Computed values

Crystal & Space group & System & Theory & Remark & Result \\
\hline
wurtzite zinc monoxide & P6$_{3}$mc, hexagonal & B replacing O, 1E20 defects/cm3 of charge +3, B shifted off its lattice site (interstitial-like, adjacent vacancy), no phonon scattering by carriers, direction-averaged & r2SCAN + T-matrix and Boltzmann transport & this method missed its lab check on dopants that give free carriers; the defect's scattering is probably a little low & 300 K lattice thermal conductivity with phonon MFPs boundary-limited to 20 nm 6.69 W/(m K); 300 K lattice thermal conductivity with phonon MFPs boundary-limited to 100 nm 9.76 W/(m K); 300 K lattice thermal conductivity with phonon MFPs boundary-limited to 1000 nm 13.3 W/(m K) \\
fluorinated monoclinic ZrO2(-111), with 18.0 F per nm² & - & reaction Zr* + 4 F* + 4 H2O(g) → Zr vacancy + Zr(OH)4(g) + 4 HF(g) at a top Zr atom (originally bonded to 6 F; already out on the surface, 6.4 Å from its lattice site), in a rebuilt form of the surface, 1.33 nm² cell & rev-vdW-DF2//r2SCAN+rVV10 & r2SCAN+rVV10 missed its lab check on which materials etch; the surface has many rebuilt forms, and lower ones may exist; the surface is metastable, as it has a lower form & net reaction energy per atom removed 4.31 eV \\
the reactant complex of the gas-phase protolysis WO(OH)Cl3 + H2O → WO(OH)2Cl2 + HCl & - & singlet & PBE0-D3(BJ)//ωB97X-D3(BJ) & not checked against measurements & enthalpy at 298 K with respect to the infinitely separated reactants -62.6 kJ mol⁻¹ \\
pristine (101) facet of anatase TiO$_{2}$ & - & N atom (bonded to 3 Si) of intact adsorbed trisilylamine, coverage = 0.86/nm2 & r2SCAN+rVV10 & at best metastable, as a reacted form is lower & min. N-Si bond distance 1.73 Å; distance from N to its farthest bonded Si neighbor 1.75 Å; height above the topmost non-hydrogen atom of the adsorbate-free surface 2.4 Å \\
[NbO(C$_{2}$H$_{3}$O$_{2}$)(C$_{2}$H$_{4}$O$_{2}$)(OH)$_{2}$(H$_{2}$O)]⁰(aq) & - & distorted octahedral, singlet, ligand bound by 2 carboxyl O, protonated at carboxyl O; ligand, in any protonation state: acetate & ωB97M-V/SMD//B3LYP-D4 with no outer waters & - & lowest Nb–O(carboxyl) Wiberg bond index 0.21; Nb–O(ligand carboxyl) Wiberg bond order (max.) 0.46; Wiberg index of the niobium–oxo bond 1.88; minimum niobium–hydroxide Wiberg bond index 0.84; largest Nb–hydroxide Wiberg bond order 0.87; niobium–water Wiberg bond order (WBO) 0.29 \\
a shorted capacitor of polar (Pca21) Hf0.5Zr0.5O2 (001) between Si-ended CoSi2(001) electrodes & - & 8 cation planes thick, ordered alloy, fluorite-type CoSi2 strained to fit the film, abrupt single-domain model, polarization counted from cubic fluorite, with 1/2 F added for each outermost cation at its top interface, polarized toward the top interface & HSE06 band edges on the r2SCAN+rVV10 line-up & this method missed its lab check; the electrode is strained by up to 5.1% & conduction-band offset from the electrode Fermi level (P away from the interface) 1.96 eV; electron Schottky barrier height with polarization pointing toward the interface 1.94 eV; hole injection barrier at the electrode from which the polarization points away 3.79 eV; hole injection barrier at the electrode to which the polarization points 3.80 eV \\
RuH(PF$_{3}$)* → RuH* + PF$_{3}$* on Al/Ru-terminated RuAl(110) & - & - & harmonic transition-state theory on RPBE//rev-vdW-DF2 & the saddle has no imaginary mode on a rigid slab & log10 of the reverse rate constant in s⁻¹ at 300 °C, per site at unit coverages 11.7 \\
wurtzite AlN & P63mc & Cd on Al's site, charge 0, spin 1/2, about C3v symmetry, nucleus: Cd with 4 N at 2.12 to 2.26 Å, part of the defect, 2.26 Å from the atom with the most spin & r2SCAN on HSE06 geometries & - & local spin population from Voronoi analysis 0.056 electrons \\